DFT results

When magnesium titanate in #140 (under 6 GPa pressure) is calculated with DFT-PBE, the ΔV/V is -3.159 %.